Calculated properties

At the r2SCAN+rVV10 level, a c-HfO2 (111) slab in vacuum (Fm-3m, 5 cation layers) (adsorbate density 4 H2O/44 Å² on each face) (remark: not checked against measurements; the film left that phase as it relaxed, and what it became depends on the search; some molecules are loosely bound and turn easily; sensitive to the arrangement of H) shows a change from the bulk in the spacing between cation layers 1 and 2 (counted from the face with the higher vacuum level) of 6.9 %, a change from the bulk in the spacing between cation layers 2 and 3 (counted from the face with the higher vacuum level) of 7.4 %, a change from the bulk in the spacing between cation layers 3 and 4 (counted from the face with the higher vacuum level) of 7.5 % and a change from the bulk in the spacing between cation layers 4 and 5 (counted from the face with the higher vacuum level) of 6.9 %.

At the r2SCAN+rVV10 level, a slab model of the orthorhombic Pca21 ZrO2 (101) surface (free-standing, 8 cation layers) (polar c axis, 3 O replaced by NH per 37 Å² cell on each surface, faces labeled by the as-cut polarization) (remark: not checked against measurements; the film left that phase as it relaxed, and what it became depends on the search) shows a change from the bulk in the spacing between cation layers 1 and 2 (counted from the polarization's positive face) of -16.5 %, a change from the bulk in the spacing between cation layers 2 and 3 (counted from the polarization's positive face) of 9.9 %, a change from the bulk in the spacing between cation layers 3 and 4 (counted from the polarization's positive face) of -8.9 %, a change from the bulk in the spacing between cation layers 4 and 5 (counted from the polarization's positive face) of 10.0 %, a change from the bulk in the spacing between cation layers 5 and 6 (counted from the polarization's positive face) of -8.9 % and a change from the bulk in the spacing between cation layers 6 and 7 (counted from the polarization's positive face) of 9.9 %.

At the r2SCAN+rVV10 level, a freestanding Hf0.5Zr0.5O2 membrane with (-101) faces and 8 cation layers, derived from the monoclinic P21/c polymorph (Hf and Zr planes interleaved one by one, top and bottom faces each gaining 1 O as peroxide per 35 Å² cell) (remark: not checked against measurements) shows a change from the bulk in the spacing between cation layers 1 and 2 (counted from the face with the higher vacuum level) of -7.3 %, a change from the bulk in the spacing between cation layers 2 and 3 (counted from the face with the higher vacuum level) of 2.8 %, a change from the bulk in the spacing between cation layers 3 and 4 (counted from the face with the higher vacuum level) of 0.9 %, a change from the bulk in the spacing between cation layers 4 and 5 (counted from the face with the higher vacuum level) of -0.3 %, a change from the bulk in the spacing between cation layers 5 and 6 (counted from the face with the higher vacuum level) of 2.1 % and a change from the bulk in the spacing between cation layers 6 and 7 (counted from the face with the higher vacuum level) of 1.2 %.